{"formula": "AlCuAg2", "sg": "I-4m2, no. 119", "xc": "EAM (force field)", "elastic tensor component C44 [GPa]": 53.49, "νH": 0.361, "speed of sound (longitudinal, polycrystalline) [km s⁻¹]": 4.646, "transverse sound velocity vt of the polycrystalline aggregate [km s⁻¹]": 2.166, "Debye characteristic temperature from elastic data [K]": 289.4}
{"formula": "CoNi2Si6", "sg": "I4/mmm", "case": "(100) surface, 3.8 Å film", "xc": "PBEsol", "density of states N(E) averaged over approximately EF ± 0.2 eV [states/eV per atom]": 0.431}
{"formula": "RuMo(11-20) surface", "sg": "P-6m2, no. 187", "case": "slab thickness = 4.1 Å", "xc": "LDA", "E_vac − EF [eV]": 4.41}
{"formula": "In5NAs4(11-20) surface", "sg": "R3m, no. 160", "case": "slab thickness = 6.3 Å", "xc": "LDA", "remark": "doubtful: it includes the strain energy of another functional's geometry", "E_surf [J/m2]": 0.59}
{"formula": "Al2PSb(11-20) surface", "sg": "P3m1, no. 156", "case": "slab thickness = 6.1 Å", "xc": "PBE", "ionisation energy [eV]": 5.17}
{"formula": "NbW2", "sg": "I4/mmm", "case": "neutral W vacancy, 27-atom cell, W-rich", "xc": "PET-OMAD-S (machine-learned potential)", "ΔEf [eV]": 3.59}
{"formula": "GaCo3", "sg": "P63/mmc, no. 194", "case": "point defect Al_Ga, 1/6 substitution", "xc": "PBEsol", "ΔE_sub [eV]": -0.38}
{"formula": "Al2Ga2N3P", "sg": "P3m1, no. 156", "case": "neutral point defect Li_i, relative to the pure elements, supercell of 32 atoms", "xc": "MACE-MPA-0 (machine-learned potential)", "ΔEf [eV]": 1.01}
{"formula": "HgZnSSe", "sg": "P3m1", "xc": "AM05", "calculated highest occupied to lowest unoccupied eigenvalue gap [eV]": 0.000}
{"formula": "Al2Ga3InAs4N2", "sg": "Cm, no. 8", "xc": "WC", "cell volume per atom [Å³ per atom]": 19.1}
{"formula": "9R-ZnS", "sg": "R3m", "case": "(11-20) surface, 3.8 Å film", "xc": "HSE06", "calculated bandgap energy [eV]": 4.23, "expt.": "bulk ZnS (sphalerite, F-43m): band gap 3.6 eV"}
{"formula": "TiZrSiGe(001) surface", "sg": "P21/m, no. 11", "case": "slab thickness = 13.6 Å", "xc": "PBEsol", "E_surf [J/m2]": 2.68}
{"formula": "AuTeI(001) surface", "sg": "P21/c, no. 14", "case": "slab thickness = 14.3 Å", "xc": "PBE", "ionisation energy [eV]": 5.61}
{"formula": "MgCdCl4", "sg": "C2/m", "case": "sheet, 1 layer", "xc": "optB86b-vdW", "remark": "doubtful: it includes the strain energy of another functional's geometry", "enthalpy of formation [eV/atom]": -1.60}
{"formula": "W3S5Se", "sg": "Cm, no. 8", "case": "point defect Nb_W (next to 5 S and 1 Se), 1/9 substitution", "xc": "PET-MAD-S 1.6+D3(BJ) (machine-learned potential)", "ΔE_sub [eV]": -1.15}
{"formula": "NiCo4Y", "sg": "Cmmm, no. 65", "xc": "PBE", "density of states N(E) averaged over approximately EF ± 0.4 eV [states/eV per atom]": 1.318, "spin polarization around the Fermi energy [%]": -62.93, "largest atomic spin magnetic moment [μ_B]": 1.491}